Calculated properties

Calculations on Ti_{Cu} in chalcopyrite AlCuSe₂ (1/10 substitution) with r2SCAN50 (remark: doubtful) yield a calculated widest gap near the Fermi level of 3.296 eV and a net spin moment of the cell of 3 μB. As measured, undoped AlCuSe2 (I-42d) has a band gap of 2.6 eV.

Calculations on Li_{Al} (site 2 of 3) in Al₄CO₄ in Cmc2₁ (1/24 substitution) with HSE06 yield a calculated widest gap near the Fermi level of 3.743 eV and a calculated gap between filled and empty levels of 1.252 eV.

Calculations on C substituting for N (site 4 of 4) in Sc6GaN7 in C2/m (1 in 21) with r2SCAN+D3(BJ) yield a calculated widest gap near the Fermi level of 0.407 eV and a calculated gap between filled and empty levels of 0.000 eV.

Calculations on Y6ZnGeN8 in P-42m with LC-ωPBE yield a calculated widest gap near the Fermi level of 6.451 eV and a calculated gap between filled and empty levels of 6.451 eV.